Simulation summary

Crystal, Space group, Method, Result
TaNbRuCo3, R3m, LDA, density of electronic states g(E) within roughly 0.2 eV on either side of the Fermi level 1.472 states/eV per atom; highest spin moment of any atom 0.002 μB
AgInSe4Si, I-4, r²SCAN, elastic modulus C13 27.45 GPa; elastic modulus C33 47.89 GPa; elastic modulus C44 24.46 GPa; VRH Poisson's ratio 0.272; isotropic aggregate VP 3.365 km/s; polycrystalline shear wave velocity 1.882 km/s